DFT results

Within HSE06, YTaN2 (P6_3/mmc) (remark: doubtful: it includes the strain energy of another functional's geometry) is found to have a formation energy of -1.56 eV per atom.
Within WC, LaCuIn3 (I4mm) (remark: doubtful: it includes the strain energy of another functional's geometry) is found to have a formation energy of -0.36 eV per atom.